Zn₂Au₂PdNi₃ (space group Fmmm, #69) by WC (remark: doubtful: it includes the strain energy of another functional's geometry) → ΔH_mix relative to Ni₂AuZn (P4/mmm) and Pd₂AuZn (P4/mmm) 22.03 meV per atom